## Ta8NbW2 (C2/m)
r²SCAN results
states at the Fermi level per eV per atom of its element (Ta 5d): 0.87
states at the Fermi level per eV per atom of its element (Nb 4d): 1.10
states at the Fermi level per eV per atom of its element (W 5d): 0.63

## NaAlNb(PO4)3 (R3c, #161)
r²SCAN results
mean Bader charge (Na): 0.91 e
mean Bader charge (Al): 2.64 e
mean Bader charge (Nb): 3.01 e
mean Bader charge (P): 3.92 e
mean Bader charge (O): -1.53 e

## Ce2Ir3Be (R-3m, #166)
r²SCAN results
electrons per atom (filled shells, Ce 5d): 2.5
band centre from the Fermi level (filled shells, Ce 5d): -3.12 eV
electrons per atom (filled shells, Ce 4f): 1.1
band centre from the Fermi level (filled shells, Ce 4f): -1.11 eV
electrons per atom (filled shells, Ir 5d): 7.8
band centre from the Fermi level (filled shells, Ir 5d): -2.96 eV

## Sr4Pd2Pt (R-3m, #166)
r²SCAN results
electrons per atom (filled shells, Pd 4d): 9.7
band centre from the Fermi level (filled shells, Pd 4d): -2.62 eV
electrons per atom (filled shells, Pt 5d): 9.5
band centre from the Fermi level (filled shells, Pt 5d): -2.67 eV